{"compound": "OSeZr", "space_group": "No. 119", "method": "MACE-MPA-0 (machine-learned potential)", "E_f [eV/atom]": -1.73}
{"compound": "AgHgNaO2", "space_group": "No. 107", "method": "DFT (PBE)", "average DOS within approximately ±0.2 eV of the Fermi level [states/eV per atom]": 0.113}
{"compound": "gallium phosphide (GaP)", "space_group": "No. 166", "method": "DFT (PBE)", "bulk modulus [GPa]": 69, "observed": "GaP (zincblende, F-43m): bulk modulus = 88.7 GPa"}
{"compound": "GeO8Sn3", "space_group": "No. 65", "method": "rigid-ion Morse (force field)", "energy difference ΔE with respect to the Immm ordered configuration [meV atom⁻¹]": -8.211}